Computed values

[r2SCAN] orthorhombic Li2CuSiS4 (space group Pmn21): shear modulus = 14 GPa, Young's modulus = 38 GPa
[r2SCAN] monoclinic Na5Cu5O6F2 (space group P21/m): shear modulus = 36 GPa, Young's modulus = 91 GPa